Simulation summary

zinc-blende BePo (space group F-43m, no. 216) by DFT (r2SCAN) -> mean atomic volume 25.3 Å^3/atom
monoclinic GaTe (20-1) (space group C2/m, no. 12) by band alignment in G0W0 (on r2SCAN's bands) -> G₀W₀ ionization energy (IE) of the lowest-energy facet 5.61 eV, depth of the G0W0 quasiparticle conduction band edge below the vacuum level 3.68 eV; vs expt.: GaTe (C2/m): ionisation energy 4.95 eV